First-principles data

pristine Ir(111), surface Ir atom (bonded to 9 Ir, and to 2 C of the adsorbate; 0.2 Å above the adsorbate-free surface's top heavy atom) beside intact adsorbed hexafluoroacetylacetone (enol), 0.98 nm⁻² coverage / r²SCAN+rVV10 / smallest bonded Ir–Ir distance: 2.66 Å / largest bond length d(Ir–Ir): 2.88 Å / minimum Ir–C bond distance to the adsorbed species: 2.12 Å / longest Ir–C(ads) bond length: 2.16 Å